Q: What does r²SCAN give for Ag3In2Sn in Cmcm, No. 63?
A: The n(Ag 4d) per atom summed over filled states is 9.8, the mean energy of the filled silver 4d states measured from the Fermi level is -5.18 eV, the n(In 5s) per atom summed over filled states is 1.4, the mean energy of the filled indium 5s states measured from the Fermi level is -5.25 eV, the n(In 5p) per atom summed over filled states is 2.1 and the mean energy of the filled indium 5p states measured from the Fermi level is -3.13 eV.

Q: What does r2SCAN+U give for CuFeIrO6 in C2/c?
A: The n(O 2p) per atom summed over filled states is 4.9 and the oxygen 2p band centre (filled states only, valence band top at zero) is -3.59 eV.